First-principles data

cubic Mn6FeGaO2 (space group Fm-3m), at the lattice parameters of Mn6FeGaN2; rMS-RPBEl; electronic DOS in a window of about ±0.2 eV centered on the Fermi energy 0.734 states/eV per atom; spin polarization near E_F -4.55 %; maximum local spin moment 2.801 Bohr magnetons
tetragonal ordered W0.6Mo0.4Ru (space group P4/mmm), at the lattice parameters of Nb3Mo2Ru5; hybrid DFT (HSE06); electronic DOS in a window of about ±0.2 eV centered on the Fermi energy 0.877 states/eV per atom
rhombohedral Hf2Sn2C3O (space group R-3m), P = 15 GPa; hybrid DFT (HSE06); electronic DOS in a window of about ±0.2 eV centered on the Fermi energy 0.253 states/eV per atom; arithmetic mean of the Voigt and Reuss shear moduli 113.1 GPa; aggregate Young's modulus Y (VRH) 295.2 GPa; elastic stiffness coefficient c11 496.7 GPa; elastic stiffness coefficient c12 153.2 GPa; elastic stiffness coefficient c13 143.2 GPa
orthorhombic Ti3Ta2NbGe4 (space group Amm2), (001) plane strained biaxially by +1%; SOGGA; electronic DOS in a window of about ±0.2 eV centered on the Fermi energy 0.367 states/eV per atom
tetragonal Au5Zn4Ge (space group P4/mmm), P = 8 GPa; rev-vdW-DF2; electronic DOS in a window of about ±0.2 eV centered on the Fermi energy 0.223 states/eV per atom
monoclinic Pd7Sn3 (space group C2/m), (001) plane strained biaxially by +2%; optB86b-vdW; electronic DOS in a window of about ±0.2 eV centered on the Fermi energy 0.438 states/eV per atom
trigonal Co2Ga2Ge (space group P-3m1), +2% biaxial (0001) strain at constant perpendicular cell length; DFT (r2SCAN); electronic DOS in a window of about ±0.2 eV centered on the Fermi energy 0.689 states/eV per atom; average of the two in-plane principal stresses (tension taken as positive) 6.993 GPa
monoclinic GeTa2Se4 (space group C2/m); DFT (r2SCAN); electronic DOS in a window of about ±0.2 eV centered on the Fermi energy 0.404 states/eV per atom
MoCu3Te4 (space group P-43m); DFT (r2SCAN) (remark: doubtful: a missing or small moment may come from starting with too little spin, or none); electronic DOS in a window of about ±0.2 eV centered on the Fermi energy 0.783 states/eV per atom
Pt5SnSb (space group P4/mmm), at 3 GPa; DFT (LDA); electronic DOS in a window of about ±0.2 eV centered on the Fermi energy 0.437 states/eV per atom
hexagonal Ti3Cu2Ga3 (space group P-62m); rev-vdW-DF2; electronic DOS in a window of about ±0.2 eV centered on the Fermi energy 0.797 states/eV per atom
trigonal WTi2S6 (space group P-31m); SCAN; electronic DOS in a window of about ±0.2 eV centered on the Fermi energy 0.222 states/eV per atom; maximum local spin moment 1.402 Bohr magnetons
monoclinic Ta2PdS6 (space group C2/m), (001) plane strained biaxially by +1.5%; rev-vdW-DF2; electronic DOS in a window of about ±0.2 eV centered on the Fermi energy 0.106 states/eV per atom
trigonal ZrTiVN3 (space group P3m1), (11-20) plane strained biaxially by -3%; SCAN+rVV10; electronic DOS in a window of about ±0.2 eV centered on the Fermi energy 0.509 states/eV per atom
trigonal ordered Sn0.5Ge0.125Si0.375 (space group P3m1), P = 3 GPa; WC; electronic DOS in a window of about ±0.2 eV centered on the Fermi energy 0.260 states/eV per atom
cubic ZnNbF6 (space group Fm-3m), -1.5% biaxial (001) strain at constant perpendicular cell length; DFT-PBEsol (remark: doubtful: the average over energy may be far from the value at the Fermi level itself, and can even change the other way); electronic DOS in a window of about ±0.2 eV centered on the Fermi energy 1.795 states/eV per atom